First-principles data

Q: What does HSE06 on r2SCAN geometries give for an In atom (with a share of the trapped electrons; neighbours O at 2.17, 2.24, 2.26, 2.26 and 2.49 Å; nearest metal In at 2.95 Å; 4.81 Å from the defect) at an O vacancy holding one H (charge -1; as H on metal; the missing O was bonded to 2 In and 1 Ga; nearest metals Ga at 1.6 Å, In at 2.1 Å, In at 2.7 Å, Ga at 3.5 Å and Ga at 3.6 Å) in a-InGaZnO4 cooled at a rate of 270 × 10¹² K/s (remark: such values missed their lab check, which had only other elements; a learned potential made the glass; it may ionize in a larger cell; metals trap two of the electrons, and in HSE06 such forms are almost never as stable as charge +1)?
A: The C_Q(¹¹⁵In) is 106 MHz and the quadrupolar asymmetry parameter ηQ is 0.42.